Computed values

B2GP-PLYP-D3(BJ)//ωB97X-D3(BJ) gives gaseous RhCp2⁻ (triplet, anion of: bis(cyclopentadienyl)rhodium) (remark: the singlet is spin-contaminated, so the true gap is probably about twice this) an electronic energy of the singlet relative to the triplet of 0.27 eV.